Within MACE-MPA-0 (machine-learned potential), Y₇ScO₄ (space group C2) is found to have a formation energy per atom of -1.93 eV atom⁻¹.
SrCdSSe (space group R3m) was studied in GGA-PBEsol, where its formation energy per atom equals -1.29 eV atom⁻¹.
Within PET-OMat-S (machine-learned potential), Cs₂RuClBr₅ (space group I4mm) is found to have a formation energy per atom of -1.21 eV atom⁻¹.
Sr₂Ga₃Al₄Si (space group P4̄m2) was studied in mBEEF (remark: doubtful: it includes the strain energy of another functional's geometry), where its formation energy per atom equals -0.34 eV atom⁻¹.
TiNbFe (space group Imma) was studied in AM05 (remark: doubtful: it includes the strain energy of another functional's geometry), where its formation energy per atom equals -0.09 eV atom⁻¹.
CaSrSb (space group I4/mmm) was studied in optB88-vdW, where its formation energy per atom equals -0.95 eV atom⁻¹.
Within SevenNet-l3i5 (machine-learned potential), RbNbO3 (space group R3m) is found to have a formation energy per atom of -2.37 eV atom⁻¹.
Co₄Hf₃Ga (space group Im3̄m) was studied in r²SCAN, where its formation energy per atom equals -0.35 eV atom⁻¹.
Within GGA-PBEsol, inverse Heusler Fe₂NiGa is found to have a formation energy per atom of -0.19 eV atom⁻¹.
CsBaBr3 (space group I4/mcm) was studied in optB88-vdW, where its formation energy per atom equals -2.36 eV atom⁻¹.
Within HSE, calcium magnesium dioxide (space group P4/nmm) is found to have a formation energy per atom of -2.70 eV atom⁻¹.
Ru2IrAg (space group Pmmm) was studied in r²SCAN, where its formation energy per atom equals 0.39 eV atom⁻¹.
Ni₂Ag₃ (space group R3̄m) was studied in r²SCAN, where its formation energy per atom equals 0.28 eV atom⁻¹.
Within r2SCAN+rVV10, MoNi2Al3 (space group P4/mmm) (remark: doubtful: it includes the strain energy of another functional's geometry) is found to have a formation energy per atom of -0.49 eV atom⁻¹.
BaCuGaSn₂ (space group I4mm) was studied in WC, where its formation energy per atom equals -0.48 eV atom⁻¹.
SrAgSn₃ (space group I4mm) was studied in r²SCAN, where its formation energy per atom equals -0.33 eV atom⁻¹.